- V interstitial in a-Ti₄₇N₃₃O₂₀, relaxed from the largest voids, mean over sites: RPBE on r²SCAN geometries (remark: the same calculation in r2SCAN missed its lab check; a learned potential made the glass; an estimate, as the glass settled further at some sites; single hops understate the barrier to diffusion) transition-state solution energy for the easiest hop, relative to bulk vanadium 1.74 eV
- Na interstitial in a-Ta₃₆Si₁₄N₅₀, relaxed from the largest voids, mean over sites: PBEsol on r²SCAN geometries (remark: the same calculation in r2SCAN missed its lab check; a learned potential made the glass; the glass settled further at some sites; an estimate, as the glass settled further at some sites; other atoms move most in some hops; single hops understate the barrier to diffusion) transition-state solution energy for the easiest hop, relative to bulk sodium 2.05 eV